Calculated properties

Formula	Symmetry	Theory	Remark	Result
orthorhombic ScZnInO₄	Imma, no. 74	PET-OMat-S (machine-learned potential)	-	compression modulus 140 GPa
Cs2AlH5	P4/mmm	SevenNet-0 (machine-learned potential)	-	atomic volume 21 Å³/atom
orthorhombic In₂GaAl₂Sb₅	Imm2, no. 44	GGA-PBEsol	-	lowest optical phonon frequency at Γ (imaginary shown as negative) 35.38 cm⁻¹; orientation-averaged phonon thermal conductivity at 300 K 10.90 W/(m·K); isotopically pure lattice thermal conductivity κ_pure at 300 K, averaged over x, y and z 10.98 W/(m·K)
trigonal ordered ZnS₀.₆₂₅Te₀.₃₇₅	P3m1, no. 156	GGA-PBEsol	doubtful	lattice thermal conductivity κL along c at 300 K 5.117 W/(m·K)